First-principles data

hexagonal BaFe2H6 (barium iron hydride) (space group P6/mmm, #191) | PBEsol+DMFT | max. long-lived d moment (PM state) 1.721 μB | highest instantaneous on-site magnetic moment of the d electrons 2.256 μB
tetragonal intermetallic TaWRu6 (space group P4/mmm, #123), neutral tantalum-on-tungsten antisite defect (Ta_W), 32-atom cell, from the pure elements | MACE-MPA-0 (machine-learned potential) | energy of formation -0.63 eV
tetragonal MgLa2P2 (magnesium lanthanum phosphide) (space group P4/mbm, #127) | SevenNet-l3i5 (machine-learned potential) | bulk modulus K 66 GPa
rhombohedral La8As3Se5 (space group R-3m, #166), bromine substituting for selenium (Br_Se) (site 1 of 3), 1 in 10 | PBEsol | substitution energy E_sub 0.92 eV
monoclinic CaGa4O7 (calcium gallium oxide) (space group C2/c, #15), rhenium substituting for gallium (Re_Ga) (site 2 of 2), 1 in 8 | HSE06 | theoretical widest gap in the density of states around EF 2.336 eV | theoretical energy of the lowest unoccupied state relative to the highest occupied state 1.660 eV | total magnetic moment per cell 2 μB
orthorhombic intermetallic YCu4Ga (space group Cmmm, #65), neutral yttrium vacancy (V_Y), 36-atom cell | r²SCAN | mean density of states in a window of roughly ±0.4 eV centred on EF 0.465 states/eV per atom
tetragonal intermetallic Mg2Rh3In (space group P4/mmm, #123), (101) facet, 11.9 Å film | HSE06 | mean density of states in a window of roughly ±0.2 eV centred on EF 0.342 states/eV per atom
Cs2SnCl4Br2 (space group I4/mmm), O substituting for Cl, 1 in 16 | HSE06 | theoretical widest gap in the density of states around EF 3.130 eV | theoretical energy of the lowest unoccupied state relative to the highest occupied state 3.130 eV | total magnetic moment per cell 1 μB | largest atomic spin magnetic moment 0.811 μB
trigonal intermetallic Fe5Sn (space group P-3m1, #164), neutral tin-on-iron antisite defect (Sn_Fe) (next to 12 Fe and 2 Sn), 36-atom cell | PBEsol | average outward relaxation of the first-neighbor shell around the defect 0.062 Å | maximum host-atom displacement 0.157 Å
SrTaIr2Al (space group I-4m2), (100) surface, 6.3 Å film | mTASK | work function 3.22 eV
delafossite YCuO2 (space group R-3m, #166), gallium substituting for copper (Ga_Cu), 1 in 13 | HSE06 | substitution energy E_sub 0.49 eV
trigonal BSe (space group P-3m1, #164), two-dimensional structure, 1 layer | LDA+SOC | electron affinity 3.06 eV
tetragonal intermetallic Zr3Fe2Ir (space group P4/mmm, #123), (110) facet, 9.0 Å film | HSE06 (remark: doubtful) | work function 4.02 eV
trigonal MgCdSe2 (magnesium cadmium selenide) (space group P3m1, #156), arsenic substituting for selenium (As_Se) (site 5 of 6), 1 in 24 | r²SCAN | cell length a 4.276 Å | c-axis length 20.97 Å | average distance from the dopant site to its 4 nearest neighbors 2.618 Å | relative change in volume per atom 0.275 %
orthorhombic AuHS (space group Aem2, #39), neutral sulfur-on-gold antisite defect (S_Au), 48-atom cell, from the pure elements | r2SCAN+D3(BJ) | energy of formation 1.44 eV
monoclinic Li2TaO3 (lithium tantalum oxide) (space group C2/m, #12), neutral lithium vacancy (V_Li) (site 3 of 3), 36-atom cell, from the pure elements | r²SCAN | energy of formation 2.02 eV
monoclinic intermetallic Ba3Ga2 (space group C2/c, #15), (110) facet, 6.1 Å film | optPBE-vdW (remark: doubtful: it includes the strain energy of another functional's geometry) | E_surf 0.38 J/m2
monoclinic NbWS4 (niobium tungsten sulfide) (space group Cm, #8), two-dimensional structure, 2 layers | r2SCAN+rVV10 | work function 6.13 eV
rhombohedral intermetallic Mg2Hf2Pt3 (space group R-3m, #166) | PBEsol | mean density of states in a window of roughly ±0.2 eV centred on EF 0.442 states/eV per atom | G_VRH 46.12 GPa | E_VRH 123.1 GPa | C11 211.8 GPa | C12 115.9 GPa | C13 87.71 GPa
hexagonal intermetallic HfAuAl (space group P-62m, #189) | MACE-MPA-0 (machine-learned potential) | G_VRH 52.08 GPa | E_VRH 140.2 GPa | C11 201.9 GPa | C12 104.4 GPa | C13 137.8 GPa | C33 218.4 GPa
monoclinic NbMoS2Se2 (space group Pm, #6), arsenic substituting for selenium (As_Se) (site 4 of 4), 1 in 8 | rVV10 | mean density of states in a window of roughly ±0.4 eV centred on EF 0.433 states/eV per atom
monoclinic Sr2Mn2SnO8 (strontium manganese tin oxide) (space group C2/m, #12) | PBEsol | mean atomic volume 13.2 Å³ per atom
TaCo (space group P63/mmc) | mBEEF (remark: doubtful: it includes the strain energy of another functional's geometry) | enthalpy of formation -0.16 eV/atom
orthorhombic MnWO4 (manganese tungsten oxide) (space group Cmcm, #63), neutral manganese vacancy (V_Mn), 36-atom cell | r²SCAN (remark: not the ground state) | total magnetic moment per cell 23 μB | largest atomic spin magnetic moment 4.184 μB